Formula  Symmetry  System  Functional  Result  experimental value
cadmium sulfide (CdS)  P3221  using the HgS cell parameters  PET-MAD-S 1.6+D3(BJ) (machine-learned potential)  elastic stiffness c44 23.08 GPa; Poisson's ratio from the Hill-averaged bulk and shear moduli 0.288  unstrained CdS (P63mc): Poisson's ratio = 0.38
SrCdF4 (strontium cadmium fluoride)  P4/nmm  -  PET-MAD-S 1.6 (machine-learned potential)  elastic stiffness c44 15.73 GPa; Poisson's ratio from the Hill-averaged bulk and shear moduli 0.370; aggregate compressional wave velocity VP 4.855 km s⁻¹; vt (polycrystal) 2.208 km s⁻¹; Debye temperature ΘD from the average sound velocity 304.0 K  -
intermetallic CoFe2Ni  P4/mmm  -  EAM (force field)  elastic stiffness c44 97.54 GPa  -
Sc2YAlO6 (scandium yttrium aluminum oxide)  P-6m2  -  SevenNet-0 (machine-learned potential)  elastic stiffness c44 60.31 GPa; Poisson's ratio from the Hill-averaged bulk and shear moduli 0.345; aggregate compressional wave velocity VP 7.453 km s⁻¹; vt (polycrystal) 3.627 km s⁻¹; Debye temperature ΘD from the average sound velocity 522.1 K  -